r²SCAN with semicore states predicts that an O atom (bonded to 1 In, 1 Ga and 1 Zn at 1.92 to 2.10 Å) in amorphous InGaZnO4 (defect-free, quenched sample 8) (remark: such values missed their lab check; a learned potential made the glass) has a ¹⁷O C_Q of 3.99 MHz. RPBE//rev-vdW-DF2 gives the reaction TiCpCl3* → Ti(cyclo[CCHCHCHCH])Cl3* + H* on Si-terminated C54-TiSi2(111) an ETS − E(gas-phase reactant) of 1.73 eV. r²SCAN+rVV10 gives a surface Ru atom (bonded to 6 Al and 4 Ru, and to I of the adsorbate; 0.1 Å above the adsorbate-free surface's top heavy atom; one of 2 alike) beside intact adsorbed SiH2I2 on bare RuAl(110) (coverage 1.00 per nm²) (remark: at best metastable, as a reacted form is lower) a Ru-Al bond length (min) of 2.58 Å, a longest Ru-Al bond distance of 2.65 Å, a d_min(Ru–Ru) of 3.00 Å, a longest Ru–Ru bond of 3.05 Å and a r(Ru_surf–I_ads) of 2.70 Å. r²SCAN+rVV10 gives the reaction C4H7O2* + H* → nPrCOOH at a full inhibitor layer of butanoic acid (bound by nPrCOOH + NH2* → C4H7O2* + NH3; 4.3 per nm²) on amorphous Si3N4 with 4.3 NH2 and 4.3 NH per nm² (1.16 nm² cell) (remark: this method missed its lab check on layers' densities and losses; its edge-sharing tetrahedra may be unusually reactive; one patch of a glass that a learned potential made; the slab has a lower form) a reaction energy excluding product desorption of 2.59 eV, an overall reaction energy to the desorbed, non-interacting products of 4.39 eV and a reaction energy for desorption of the gaseous product of 1.80 eV. rev-vdW-DF2 gives an adlayer of atomic C on W(110) (1.14 nm² cell) (remark: the surface itself rearranges) an E_form per adsorbate (mean, 7.0 nm⁻², reference states CH4(g), H2(g)) of 0.82 eV, an E_form per adsorbate (mean, 10.5 nm⁻², reference states CH4(g), H2(g)) of 0.99 eV, an E_form per adsorbate (mean, 12.3 nm⁻², reference states CH4(g), H2(g)) of 1.11 eV and an E_form per adsorbate (mean, 13.2 nm⁻², reference states CH4(g), H2(g)) of 1.16 eV. transition-state theory on rev-vdW-DF2//r²SCAN+rVV10 predicts that the reaction [CH3S]* + Mo(CO)6 → [CH3S]Mo(CO)5* + CO at a full inhibitor layer of methanethiol (bound by MeSH + OH* → CH3S* + H2O; 4.5 per nm²), less one molecule per cell, on amorphous Al2O3 surface with an OH density of 7.2 nm⁻² (1.11 nm² slab cell, gas phase at 10 Pa) (remark: not checked against measurements; an unconfirmed saddle; one patch of a glass that a learned potential made; the slab has a lower form; with estimated vibrations) has a lg(r_net / s⁻¹) per site, competing pathways excluded, T = 150 °C of -7.5, a lg(r_net / s⁻¹) per site, competing pathways excluded, T = 250 °C of -6.1 and a lg(r_net / s⁻¹) per site, competing pathways excluded, T = 350 °C of -5.2. optB88-vdW//r²SCAN+rVV10 predicts that the reaction Si2H6 → SiH2(SiH3)* + H* (opening one of the surface's Si-Si bonds) on Si(100)-(2×1), with one Cl on each dimer atom (1.18 nm² cell) (remark: r2SCAN+rVV10 missed its lab check on barriers; a higher saddle may lie on the way; a lower, reacted state exists) has an activation barrier from the adsorbed state of 2.12 eV. rev-vdW-DF2 on r²SCAN+rVV10 geometries predicts that Pt single atom on pristine 1T-phase ZrS2 monolayer, free-standing (remark: not checked against measurements; may not be converged) has a penetration barrier through the sheet from the landing site of 2.09 eV. scalar-relativistic LDA gives the Ta–Tl pair (neutral atoms, isolated) (lowest-energy state found, zero impact parameter, as a function of c.m. collision energy) (remark: not checked against measurements; lacks spin-orbit coupling, which matters here) an apsis of the collision at 1 eV of 2.098 Å, an apsis of the collision at 3 eV of 1.988 Å, an apsis of the collision at 10 eV of 1.796 Å, an apsis of the collision at 30 eV of 1.556 Å and an apsis of the collision at 100 eV of 1.269 Å. rev-vdW-DF2 predicts that Ru(EtCp)2 adsorbed on TiN(111), with a full layer of O in the places of the next N (non-dissociative adsorption, θ = 0.68 nm⁻²) (remark: not checked against measurements; an idealized termination; a bond of the surface opens) has an adsorption energy E_ads (negative = exothermic) of -0.99 eV. HSE06 on r²SCAN+rVV10 geometries gives a free-standing Hf0.5Zr0.5O2 slab (parent phase: polar orthorhombic Pca21, orientation: (100), cation layers: 4) (spontaneous polarization along c, Hf/Zr/Hf/Zr plane sequence, bare slab) (remark: not checked against measurements; it may have no barrier to the lower form; only metastable; the k-mesh can miss a band edge) an ionization potential (IP) on the positive-polarization side of 8.27 eV, an ionisation energy I of the surface with negative bound charge of 8.32 eV, an electron affinity E_vac − EC on the side with positive bound polarization charge of 3.09 eV, an electron affinity (negative polarization face) of 3.13 eV and a calculated electronic band gap (counting any surface states) of 5.19 eV. rev-vdW-DF2 gives the decomposition of adsorbed SiIOC(CH3)(CHC(CH3)(O)) to adsorbed acetylacetonate and adsorbed SiI on the silicon-terminated (111) surface of NiSi2 (acac: acetylacetonate) a d(O–Si) at the transition state for the bond being cleaved of 2.25 Å, a ν‡ (magnitude of the imaginary frequency, fixed slab) of 129 cm^-1, a q_Bader(ads) at the TS of -1.13 e and a ZPE correction to the forward barrier of -0.06 eV. r²SCAN+rVV10 predicts that a free-standing (101) film of 6 cation layers cut from tetragonal (P42/nmc) Hf0.5Zr0.5O2 (indexed on a 3.6 × 3.6 × 5.2 Å cell, Hf and Zr in alternate planes, bare, doped with 1 Si for Hf per 45 Å² cell, dopants in the outermost cation layer) (remark: this method missed its lab check; the doped film is only metastable) has a segregation energy relative to the film center (negative = favorable) of -0.068 eV per Si. r2SCAN gives silver in place of an titanium atom in amorphous Ti47N33O20 (mean of the per-site values) (remark: not checked against measurements; a learned potential made the glass; some hops don't start from their lowest state; only 2 sites gave a value; sites were chosen for an easy hop of the host's atom) a migration energy for exchange with a neighbouring Ti vacancy of 0.32 eV. r2SCAN predicts that the fcc Ir Σ13(320)/[001] STGB has a nearest-neighbor Ir-Ir distance (shortest) of 2.40 Å. PBEsol predicts that randomly placed Al atoms on Hf sites in Al3Hf [I4/mmm] (D022 structure, 6.2 per 100 lattice sites, or 25% of the Hf sites) has a density of states at the Fermi level of 0.36 states/(eV atom). r²SCAN + Landauer transport predicts that the Cl-on-Si substitutional defect at a C11b MoSi2 (112)/[1-10] symmetric tilt boundary (with 4.89 solute atoms per square nanometre) (remark: this method missed its lab check on pure metals' clean boundaries; may not be converged; sensitive to the cell, as the crystal has few channels) has a solute contribution to the specific grain boundary resistance of 5 fΩ m², a specific resistance (resistance × area) of 19.9 fΩ m², a 1 − T̄ (T̄ = mean electron transmission probability) of 72.1 % and a conductance per area from the Landauer formula of 0.03629 ×10¹⁵ S/m². r2SCAN predicts that an O atom (bonded to 1 Ga and 2 Zn; to 2 Ga and 2 Zn without the defect; 2.59 Å from the defect) at an O vacancy holding one H (charge -1; as H on metal; the missing O was bonded to 2 Ga and 2 Zn; nearest metals Ga at 1.4 Å, Ga at 1.7 Å, Ga at 2.1 Å, Ga at 3.0 Å and Ga at 3.6 Å) in amorphous gallium zinc oxide with an atomic Ga:Zn ratio of 5:1 (remark: not checked against measurements; a learned potential made the glass; metals trap two of the electrons, and in HSE06 such forms are almost never as stable as charge +1; without the cell's charged background, about 0.2 eV higher per unit of positive charge; with the core hole its sign may differ) has an O 1s BE shift (initial state only) vs. mean O BE of the defect-free film of -0.97 eV and an O 1s BE shift (initial state only, same atom, defective minus pristine) of -0.44 eV. HISS gives interstitial hydrogen close to the interface of o-Hf0.5Zr0.5O2(100) with amorphous Al2O3 (2.5 Å deep in the amorphous Al2O3 measured from interface #2, number of bonds: 1 to O for charge +1 e, 2 to Al for charge -1 e) (remark: one site in one model; the same calculation in HSE06 missed its lab check) an E(+1/-1) − Ev, orthorhombic Hf0.5Zr0.5O2 of 4.59 eV. ωB97M-V//PBE0-D3(BJ) predicts that the gas-phase reaction Zr(NMe2)3(Me-amd) → Zr(NMe2)2(Me-amd) + NMe2 (Me-amd: N,N'-dimethylacetamidinato) (remark: not checked against measurements) has a bond dissociation enthalpy at 298 K of 352.1 kJ mol⁻¹, a Gibbs free energy of reaction at 298 K and 1 bar of 293 kJ mol⁻¹, a Gibbs free energy of reaction at 500 K and 1 bar of 252 kJ mol⁻¹ and a Gibbs free energy of reaction at 700 K and 1 bar of 213 kJ mol⁻¹. LDA gives polar orthorhombic (Pca21) HfO2 with Ti on 18.8% of the cation sites (stress-free, one quasi-random Hf26Ti6O64 cell, single domain, axis 1 the long one and 3 along the polarization as counted from fluorite) (remark: not checked against measurements) a piezoelectric constant e31 of -2.26 C m⁻², a piezoelectric constant e32 of -1.86 C m⁻², a piezoelectric constant e15 of -0.50 C m⁻² and a piezoelectric constant e24 of 0.87 C m⁻². r2SCAN gives halite-type Al0.83Sc0.17N with indium replacing 2.08% of the host cations (stress-free, Al39Sc8InN48 SQS supercell, one configuration) (remark: not checked against measurements) an a of 4.148 Å. PBE0-D3(BJ) on r²SCAN+rVV10 geometries predicts that the reaction Si-CH3 + H2O → Si-OH + CH4 of one molecule with one Si-CH3 bond in porous organosilicate glass (SiCOH) with a CH3:Si ratio of 2:3 (Si27C18O45H54 model) (one bond chosen as representative, 1.84 Å long, coordination 3 O + 1 C at the attacked Si and 3 H + 1 Si at the leaving C, angles to the bond at that C 111°, 111°, 112°) (remark: the same calculation in r2SCAN+rVV10 missed its lab check on reaction energies; the glass is a bond-switching model) has a reaction energy E_rxn (w.r.t. the isolated molecule and bare glass, by-product outgassed, negative if downhill) of -1.08 eV. scalar-relativistic LDA gives the Mg–Te pair (neutral atoms, isolated) (lowest state found, E(AB) − E(A) − E(B)) (remark: not checked against measurements) an interaction energy at a separation of 0.6 Å of 691.6 eV, an interaction energy at a separation of 0.7 Å of 429.3 eV, an interaction energy at a separation of 0.8 Å of 265.3 eV, an interaction energy at a separation of 0.9 Å of 164.0 eV, an interaction energy at a separation of 1 Å of 103.6 eV and an interaction energy at a separation of 1.1 Å of 67.30 eV.